Simulation summary

ωB97M-V//ωB97X-D3(BJ) gives gaseous TaCl2(OMe) (name: dichloro(methoxo)tantalum) (remark: not checked against measurements) a vertical electron detachment energy of the anion of 1.14 eV.
CCSD(T)//ωB97X-D3(BJ) gives gaseous Ta(SH) (name: (sulfanyl)tantalum) (remark: not checked against measurements; spin-contaminated) a vertical electron detachment energy of the anion of 1.15 eV.
ωB97M-V//ωB97X-D3(BJ) gives gaseous MoI4 (name: molybdenum tetraiodide) (remark: not checked against measurements; unsure, as CCSD(T) disagrees; probably a little low, as the bonds to iodine come out too short) a vertical electron detachment energy of the anion of 3.61 eV.
ωB97M-V//ωB97X-D3(BJ) predicts that gaseous PtO2 (name: platinum dioxide) (remark: not checked against measurements; the double hybrid and the other functionals disagree; spin-contaminated) has a vertical electron detachment energy of the anion of 3.21 eV.